Simulation summary

crystal, case, method, remark, quadrupole coupling C_Q of ¹⁷O [MHz]
low-density non-crystalline InGaZnO₄ (mass density 4.75 g/cm³), "O atom (bonded to 1 In and 2 Ga at 1.83 to 2.12 Å), quenched structure 1, no defects", LAK on r2SCAN geometries, such values missed their lab check; a learned potential made the glass, 5.87